Simulation summary

Within RPBE ΔSCF on r²SCAN+rVV10 geometries, a surface Ru atom (bonded to H, 6 Al and 4 Ru, and to C of the adsorbate; 0.1 Å above the adsorbate-free surface's top heavy atom; one of 2 alike) beside reacted GaMe3 (split into CH3Ga (on Ru), CH3 (on Ru) and CH3 (on Al and Ru)) on bare RuAl(110) surface (surface coverage 1.00 nm⁻²) (remark: its lab check passed, but had no case like this; other products may be lower) is found to have a ΔE_B(Ru 3d5/2) relative to the substrate line of 0.09 eV.